Simulation summary

With WC, we obtain for Sc$_2$NiGa (space group P4/mmm) a DOS near E$_F$ (about ±0.4 eV) of 0.650 states/eV per atom.
With r²SCAN-L, we obtain for Pb substituting for Zr in ZrTi2TaN4 (space group P2/m) (1 in 4) a DOS near E$_F$ (about ±0.4 eV) of 0.426 states/eV per atom.
Calculations on Hf$_4$Sb$_2$AsP (space group P-3m1) with v2-sregTM (remark: doubtful) yield a DOS near E$_F$ (about ±0.4 eV) of 0.255 states/eV per atom.
Calculations on Hf substituting for Mo (next to 6 Mo, 4 Nb and 4 Ti) in Ti2NbMo3 (space group C2) (1 in 12) with r²SCAN yield a DOS near E$_F$ (about ±0.4 eV) of 0.982 states/eV per atom.
Calculations on Ta substituting for Ti in Hf3Ti2C5 (space group C2/m) (1 in 6) with optB86b-vdW yield a DOS near E$_F$ (about ±0.4 eV) of 0.167 states/eV per atom.
With r²SCAN, we obtain for a neutral Co vacancy in Co2N (space group Pbcn) (24-atom cell) a DOS near E$_F$ (about ±0.4 eV) of 0.860 states/eV per atom.
With r²SCAN+rVV10, we obtain for a substitutional Pt impurity at the Cu site (Pt$_\text{Cu}$) in Co$_9$AgCu$_2$ (space group C2/m) (1 out of 8) a DOS near E$_F$ (about ±0.4 eV) of 0.819 states/eV per atom, a spin polarization near E$_F$ of -67.73 %, a total spin magnetic moment of the cell of 69.26 μ_B and a maximum site-projected spin moment of 2.020 μ_B.
Calculations on neutral antisite Pt on the Ti sublattice (Pt$_\text{Ti}$) in TiPt$_2$S$_2$Se$_4$ (space group P-3m1) (36-atom simulation cell) with r²SCAN+D3(BJ) (remark: doubtful: the average over energy may be far from the value at the Fermi level itself, and can even change the other way) yield a DOS near E$_F$ (about ±0.4 eV) of 0.254 states/eV per atom.
With rVV10, we obtain for neutral antisite Bi on the Se sublattice (Bi$_\text{Se}$) in laitakarite (Bi$_4$Se$_2$S) (28-atom simulation cell) a DOS near E$_F$ (about ±0.4 eV) of 0.286 states/eV per atom.
Calculations on Zr2PtPd (space group Pmn21) with N12 yield a DOS near E$_F$ (about ±0.4 eV) of 0.862 states/eV per atom.
Calculations on Cu3AsS4 (space group I-42m) with optPBE-vdW yield a DOS near E$_F$ (about ±0.4 eV) of 0.231 states/eV per atom.
Calculations on a substitutional Ta impurity at the Hf site (Ta$_\text{Hf}$) in HfZr$_2$Cu (space group P4/mmm) (1 out of 8) with rev-vdW-DF2 yield a DOS near E$_F$ (about ±0.4 eV) of 0.903 states/eV per atom.
With HSEsol, we obtain for Zr$_4$SeS$_3$ (space group I4mm) a DOS near E$_F$ (about ±0.4 eV) of 0.437 states/eV per atom.
With AM05, we obtain for B substituting for C (site 2 of 3) in Mo4C3Si (space group Pmm2) (16.7% B) a DOS near E$_F$ (about ±0.4 eV) of 0.440 states/eV per atom.
Calculations on a substitutional Sn impurity at the vanadium site (Sn$_\text{V}$) in VW$_2$ (space group I4/mmm) (1 out of 9) with BEEF-vdW yield a DOS near E$_F$ (about ±0.4 eV) of 0.634 states/eV per atom.
Calculations on Zr3TiNb2Sn2Pb (space group Amm2) with GGA-PBEsol yield a DOS near E$_F$ (about ±0.4 eV) of 0.932 states/eV per atom and a mixing energy relative to Zr$_3$Ti$_3$Sn$_2$Pb and Zr$_3$Nb$_3$Sn$_2$Pb in the P-62m structure of -13.75 meV atom⁻¹.